W4Mo3 (Fmm2) by GGA-PBEsol => calculated band gap 0.00 eV
tetragonal KLaHfO₄ (P4/nmm), using the KLaTiO₄ cell parameters by mBJ => hole mass (harmonic mean over directions) 1.780 m_e
tetragonal TaWGe₂ (P4/mmm) by r²SCAN => lowest optical phonon at the zone centre (negative if imaginary) -87.45 cm⁻¹
monoclinic In₅AlN₃Sb₃ (Pm) by DFT-LDA => density of states within about 0.4 eV of the Fermi level 0.227 states/eV per atom
FePd2Pt (Pmmm), +0.8% uniaxial strain along [010] by SevenNet-l3i5 (machine-learned potential) => volume 14.7 Å³ per atom
hexagonal Zn₄Ga₂O₇ (P6₃/mmc), +1.5% [112̄0] uniaxial strain by vdW-DF => hole mass (harmonic mean over directions) 1.306 m_e
Si, 2D sheet by MS2 => calculated band gap 0.00 eV
tetragonal B₂Te₅ (I4/m) by PET-MAD-S 1.6 (machine-learned potential) => bulk modulus 26 GPa
orthorhombic ordered Ge₀.₂₅Si₀.₇₅O₂ (Immm) by r²SCAN0 => calculated band gap 7.26 eV
hexagonal TiS (P6̄m2) by BLYP (remark: doubtful) => density of states within about 0.2 eV of the Fermi level 0.212 states/eV per atom
rhombohedral YSc₂InN₄ (R3̄m), -1.2% [0001] uniaxial strain by r²SCAN => hole mass (harmonic mean over directions) 0.560 m_e
antiperovskite La₃InN by GGA-PBE => density of states within about 0.2 eV of the Fermi level 0.503 states/eV per atom